Simulation summary

the gas-phase dissociative ionization e⁻ + PdCp(allyl) → Pd(allyl)⁺ + Cp + 2 e⁻ | r²SCAN-D4//ωB97X-D3(BJ) (remark: not checked against measurements) | thermodynamic threshold energy at 0 K 9.60 eV
Br⁻ production by DEA to gas-phase NHBr with NH as the neutral fragment | r²SCAN-D4//ωB97X-D3(BJ) (remark: not checked against measurements) | thermodynamic threshold energy at 0 K -1.03 eV